Simulation summary

[r2SCAN] Rb3Cu8S6 [C2/m]: shear modulus = 18.9 GPa, Young's modulus E = 49.7 GPa, lateral contraction ratio ν = 0.31, mass density = 4.87 g cm⁻³, B = 43.4 GPa, universal anisotropy index A^U = 0.74
[r2SCAN] Sr4Zr4O11 [P1]: shear modulus = 79.2 GPa, Young's modulus E = 200 GPa, lateral contraction ratio ν = 0.26, mass density = 5.31 g cm⁻³, B = 140 GPa, universal anisotropy index A^U = 0.13
[r2SCAN] rhombohedral GaZr2(PO4)3 [#167]: shear modulus = 48.6 GPa, Young's modulus E = 128 GPa, lateral contraction ratio ν = 0.32, mass density = 3.35 g cm⁻³, B = 120 GPa, universal anisotropy index A^U = 0.44
[r2SCAN+rVV10] SnSbSe4 [C2/m]: shear modulus = 19.3 GPa, Young's modulus E = 48.4 GPa, lateral contraction ratio ν = 0.26, mass density = 5.84 g cm⁻³, B = 27.9 GPa, universal anisotropy index A^U = 2.1